First-principles data

Calculations on O-site C in thortveitite-type Mg2P2O7 (crystallographic site 2c, frac. coords. [0, 0, 0.5]) with r²SCAN with HSE06 band edges yield a number of unpaired electrons per defect of charge +2 of 0.00, a number of unpaired electrons per defect of charge +1 of 1, a number of unpaired electrons per defect of charge 0 of 0.00, a number of unpaired electrons per defect of charge -1 of 1 and a number of unpaired electrons per defect of charge -2 of 0.00. Calculations on the (010) surface plane of CsTmZnTe3 (Cmcm, orthorhombic) (outermost layer Cs, subsurface 2 Te, from the bulk band edges) with HSE (remark: 4f levels left out) yield a VBM depth below vacuum of 3.0 eV.